We ran ωB97X-D3(BJ) on the reaction of Al(C₂H₅)₃ with HI to form Al(C₂H₅)₂I and C₂H₆ in the gas phase and found that its reaction entropy at 298 K and 1 bar is 0.5 J/(mol K) and its zero-point contribution to the reaction enthalpy is 16.8 kJ/mol.
We ran ωB97X-D3(BJ) on the gas-phase silylation Ti(N(CH3)2)3Cp + SiH4 → Ti(N(CH3)2)3(SiH3) + CpH and found that its reaction entropy at 298 K and 1 bar is 48.3 J/(mol K) and its zero-point contribution to the reaction enthalpy is 1.9 kJ/mol.